{"compound": "BaCrMoTe4", "space_group": "P-1, #2", "method": "DFT (r2SCAN)", "volume per atom [Å³/atom]": 31.8}